We ran r2SCAN on Ba2CoIr3Cu2 (Pm, #6) and found that its density is 9.630 g/cm³, its mean distance to the nearest neighbour is 2.618 Å, its lattice constant a is 6.110 Å, its lattice constant b is 4.318 Å, its lattice constant c is 7.436 Å and its β of the conventional cell is 114.2 °.